First-principles data

Q: What does r2SCAN give for the (221) L12 TaCo3 surface in Pm-3m?
A: The surface energy is 2.86 J/m2.

Q: What does r2SCAN give for the (601) surface of calcium magnesium nitride Ca5Mg4N6 in C2/m?
A: The surface energy is 0.95 J/m2.

Q: What does r2SCAN give for the (118) intermetallic Hf5Au10Zn3In2 surface in I4/mmm (remark: perhaps lowered by a distortion)?
A: The surface energy is 1.35 J/m2.

Task: estimate the r2SCAN+rVV10 result for the (100) surface of Ba4P2S in I-42d (remark: may be polar).
Answer: surface energy 0.83 J/m2